Calculations on the reaction Hf(NMe2)4 → HfC8H24N4(H)* (in which the surface's O-H bond parts, with what it took from the surface in brackets; Hf(NMe2)4 = tetrakis(dimethylamido)hafnium) at a full inhibitor layer of 1-hexyne (bound by BuCCH + OH* → C6H9* + H2O; 5.0 per nm²), less one molecule per cell, on amorphous HfO2 with 6.7 OH per nm² (1.19 nm² cell, gas at 10 Pa) with transition-state theory on HSE06-D3(BJ)//r²SCAN+rVV10 (remark: not checked against measurements; from a constrained structure, not a true saddle; one patch of a glass that a learned potential made; the product can fall back, so it assumes a further step that takes 1 s; the top may be a constrained point on the way into the layer; with estimated vibrations) yield a log10 of the net turnover frequency in s⁻¹ at 150 °C, neglecting competing reactions of -14.0, a log10 of the net turnover frequency in s⁻¹ at 250 °C, neglecting competing reactions of -15.3 and a log10 of the net turnover frequency in s⁻¹ at 350 °C, neglecting competing reactions of -16.2.
Calculations on the reaction HfI4 → HfI3* + I* at a full inhibitor layer of butylphosphonic acid (bound by BuPO3H2 → PC4H10O3* + ½ H2; 5.4 per nm²) on clean copper (111) surface (1.48 nm² cell, gas at 10 Pa) with transition-state theory on r²SCAN+rVV10 (remark: not checked against measurements; a higher saddle may lie on the way; a product has no bond to the surface, and might desorb; a surface atom is drawn up, over an unknown barrier; an inhibitor lifts off the surface, over an unknown barrier; an unconfirmed saddle; includes a rearrangement of the surface; the inhibitors move aside, over an unknown barrier; the product can fall back, so it assumes a further step that takes 1 s; with estimated vibrations) yield a log10 of the net turnover frequency in s⁻¹ at 150 °C, neglecting competing reactions of -11.1, a log10 of the net turnover frequency in s⁻¹ at 250 °C, neglecting competing reactions of -11.5 and a log10 of the net turnover frequency in s⁻¹ at 350 °C, neglecting competing reactions of -11.8.
With transition-state theory on rev-vdW-DF2//r²SCAN+rVV10, we obtain for the reaction Ru(cymene)(chd) → Ru(chd)* + cymene* (Ru(cymene)(chd) = (1,3-cyclohexadiene)(p-cymene)ruthenium) at a full inhibitor layer of butanethiol (bound by BuSH → C4H9S* + ½ H2; 5.6 per nm²) on clean TiN (100) facet (1.78 nm² cell, gas at 10 Pa) (remark: not checked against measurements; a structure isn't fully relaxed; a surface atom is drawn up, over an unknown barrier; from a constrained structure, not a true saddle; its electronic state is in doubt; the final products' energy is unknown; the reference layer relaxed to a lower form; the top may be a constrained point on the way into the layer; with estimated vibrations) a log10 of the net turnover frequency in s⁻¹ at 150 °C, neglecting competing reactions of -102.6, a log10 of the net turnover frequency in s⁻¹ at 250 °C, neglecting competing reactions of -83.4 and a log10 of the net turnover frequency in s⁻¹ at 350 °C, neglecting competing reactions of -70.4.
With transition-state theory on r²SCAN+rVV10, we obtain for the reaction O-H* + Hf(MeCp)2Me(OMe) → O-Hf(MeCp)2(OMe)* + CH4 (Hf(MeCp)2Me(OMe) = methoxo(methyl)bis(methylcyclopentadienyl)hafnium) on alpha-cristobalite SiO2(101) with 4.9 surface hydroxyls per nm² present as single silanols (1.63 nm² cell, gas at 10 Pa) (remark: this method missed its lab check on sticking probabilities; an upper limit; with estimated vibrations) a log10 of the net turnover frequency in s⁻¹ at 150 °C, neglecting competing reactions of -1.8, a log10 of the net turnover frequency in s⁻¹ at 250 °C, neglecting competing reactions of -2.4, a log10 of the net turnover frequency in s⁻¹ at 350 °C, neglecting competing reactions of -2.8 and a log10 of the net turnover frequency in s⁻¹ at 450 °C, neglecting competing reactions of -3.1.